Computed values

Compound & Space group & Case & experimental value & Functional & Theoretical minimum direct energy gap [eV] \\
\hline
PbSnO2 & R3m & - & - & PBE0@PBE & 2.579 \\
GeSe & - & atomically thin sheet & - & HSE06@PBE & 1.250 \\
potassium lithium bismuth oxide KLi6BiO6 & R-3m & +1.5% strain along [1-100], no Poisson relaxation & - & HSE06@PBE & 2.967 \\
zinc telluride ZnTe & P6422 & - & ZnTe (cubic, F-43m): band gap 2.26 eV (300 K) & HSE06@PBE & 1.280 \\